Crystal & Case & Theory & Remark & Nuclear quadrupole interaction constant C_Q(¹¹⁵In) [MHz] \\
\hline
amorphous InGaZnO4 of low density (4.75 g/cm³) & In atom (bonded to 5 O at 2.03 to 2.38 Å), defect-free, quenched sample 4 & r2SCAN with semicore states & such values missed their lab check, which had only other elements; a learned potential made the glass & 255 \\